DFT results

Crystal & Symmetry & Case & Method & Remark & ΔE_sub [eV] \\
\hline
bismuth niobate (BiNbO4) & C2/c, no. 15 & W-on-Nb substitution (W_Nb), 1 in 4 & rMS-RPBEl & doubtful: it includes the strain energy of another functional's geometry & 3.30 \\